Simulation summary

Calculations on a v_La^0 center (next to 3 Au, 1 La and 12 Ni) in La3Ni8Au in Cm (36-atom cell, chemical potentials of the pure elements) with DFT-HSE06 (remark: doubtful: it includes the strain energy of another functional's geometry) yield an E_f of 1.4 eV. With vdW-DF2, we obtain for a Sc_Mo^0 center in ScMo2Fe9 in R-3m (36-atom cell, chemical potentials of the pure elements) (remark: doubtful: it includes the strain energy of another functional's geometry) an E_f of -0.4 eV. With DFT-r2SCAN, we obtain for a v_Cs^0 center in CsTlIn2I4 in P2/m (32-atom cell, chemical potentials of the pure elements) an E_f of 3.2 eV. Calculations on a Mo_W^0 center (site 3 of 4) in ordered W0.875Mo0.125N in P2 (32-atom cell, chemical potentials of the pure elements) with SevenNet-0 (machine-learned potential) yield an E_f of -0.5 eV. With DFT-PBEsol, we obtain for a v_O^0 center (next to 1 Li and 1 Nb) in LiBa3Nb2O9 in P-3m1 (30-atom cell, chemical potentials of the pure elements) an E_f of -0.4 eV. With PBEsol+D3(BJ), we obtain for a v_N^0 center (site 2 of 3) in Ga6AlN3P4 in R3m (56-atom cell, chemical potentials of the pure elements) (remark: doubtful: it includes the strain energy of another functional's geometry) an E_f of 2.6 eV. With r2SCAN+SOC, we obtain for a v_Ru^0 center (next to 2 Ir and 10 Ru) in Ru5Ir in P-62m (36-site supercell, μ_Ir at the Ir-rich limit) an E_f of 2.5 eV. With DFT (LDA), we obtain for a v_Ge^0 center in Sc2GeSe in R-3m (28-atom cell, chemical potentials of the pure elements) (remark: doubtful: it includes the strain energy of another functional's geometry) an E_f of 2.2 eV. With DFT-HSE06, we obtain for a neutral Rb-on-Au antisite in Rb3K2AuBi2 in R-3m (32-atom cell, from the pure elements) an E_f of 1.8 eV. Calculations on a v_Si^0 center (site 5 of 6) in GeSi5 in C2 (48-site supercell, μ_Ge at the Ge-rich limit) with DFT (LDA) (remark: doubtful: it includes the strain energy of another functional's geometry) yield an E_f of 3.5 eV. Calculations on a v_Y^0 center in YRu2Zn2C in P4/mmm (24-atom cell, chemical potentials of the pure elements) with optB88-vdW (remark: doubtful: it includes the strain energy of another functional's geometry) yield an E_f of 4.5 eV. With DFT-HSE06, we obtain for a v_Se^0 center (site 1 of 3) in ordered PbS0.2Se0.6Te0.2 in Cm (30-atom cell, chemical potentials of the pure elements) (remark: doubtful: it includes the strain energy of another functional's geometry) an E_f of 2.5 eV. Calculations on a v_Pb^0 center (site 1 of 3) in Pb3Sn3Se2Te4 in Cm (36-atom cell, chemical potentials of the pure elements) with WC (remark: doubtful: it includes the strain energy of another functional's geometry) yield an E_f of 1.5 eV. Calculations on a Fr_i^0 center in Fr2NaInBr6 in Fm-3m (30-atom cell, chemical potentials of the pure elements) with DFT-HSE06 (remark: doubtful: it includes the strain energy of another functional's geometry) yield an E_f of 1.5 eV. Calculations on a v_Bi^0 center in Rh2AsBi in P2_1/c (32-atom cell, chemical potentials of the pure elements) with PET-OMat-S (machine-learned potential) yield an E_f of 1.9 eV. With DFT-HSE06, we obtain for a H_i^0 center in Zr6CI12 in R-3 (38-atom cell, chemical potentials of the pure elements) an E_f of 0.3 eV. With DFT-r2SCAN, we obtain for a v_Ni^0 center in CoPtNiSi6 in P3m1 (36-atom cell, chemical potentials of the pure elements) an E_f of 3.0 eV. Calculations on a v_Au^0 center in RhAuCu2 in P4/mmm (32-atom cell, chemical potentials of the pure elements) with SG4 (remark: doubtful: it includes the strain energy of another functional's geometry) yield an E_f of 1.5 eV. Calculations on a Fe_Ni^0 center in FePtPdNi in I-4m2 (32-atom cell, chemical potentials of the pure elements) with SevenNet-0 (machine-learned potential) yield an E_f of 0.2 eV. With N12, we obtain for a v_Ag^0 center in Ti3AgCu4 in Pmm2 (32-atom cell, chemical potentials of the pure elements) (remark: doubtful: it includes the strain energy of another functional's geometry) an E_f of 1.2 eV. Calculations on a Ga_B^0 center in Ga3BNP3 in Amm2 (48-atom cell, chemical potentials of the pure elements) with r2SCAN+rVV10 yield an E_f of 0.0 eV. Calculations on a v_O^0 center in ZnMnAsO in P4mm (32-atom cell, chemical potentials of the pure elements) with DFT-r2SCAN yield an E_f of 3.6 eV. With rev-vdW-DF2, we obtain for a v_Pt^0 center in NbPtS3Se in Pm (24-atom cell, chemical potentials of the pure elements) an E_f of 1.0 eV. Calculations on a Ti_Cr^0 center in Ti4CrCN4 in R-3m (40-atom cell, chemical potentials of the pure elements) with SevenNet-0 (machine-learned potential) yield an E_f of -2.9 eV. Calculations on a v_O^0 center (next to 2 Ge and 1 Sc) in Sc4GeO8 in C2/m (26-atom cell, chemical potentials of the pure elements) with DFT (LDA) (remark: doubtful: it includes the strain energy of another functional's geometry) yield an E_f of 4.9 eV. Calculations on a neutral Rh-on-Ru antisite (site 2 of 4) in TaRu2RhAl2 in P4mm (48-atom cell, from the pure elements) with BEEF-vdW (remark: doubtful: it includes the strain energy of another functional's geometry) yield an E_f of -0.3 eV. Calculations on a N_i^0 center in Sc4AuSeS2 in P2/m (32-atom cell, chemical potentials of the pure elements) with PET-MAD-S 1.6 (machine-learned potential) yield an E_f of 0.2 eV. Calculations on a v_Ta^0 center in TaIr2Ga in P4/mmm (32-atom cell, chemical potentials of the pure elements) with DFT-HSE06 (remark: doubtful: it includes the strain energy of another functional's geometry) yield an E_f of 3.4 eV. With GAM, we obtain for a Tl_Lu^0 center (8-fold site) in Lu5Tl3 in P6_3/mcm (32-site supercell, μ_Tl at the Tl-rich limit) (remark: doubtful: it includes the strain energy of another functional's geometry) an E_f of 1.0 eV. Calculations on a neutral Ti vacancy (site 3 of 3) in Ti5Ta3C4 in R3m (24-atom cell, from the pure elements) with DFT-r2SCAN yield an E_f of 4.6 eV. With vdW-DF2, we obtain for a Ni_V^0 center in V6PtNi in Pm-3 (32-atom cell, chemical potentials of the pure elements) (remark: doubtful: it includes the strain energy of another functional's geometry) an E_f of -0.1 eV. With DFT-r2SCAN, we obtain for a v_Zn^0 center in chalcopyrite ZnGeSb2 (32-atom cell, chemical potentials of the pure elements) an E_f of 1.5 eV.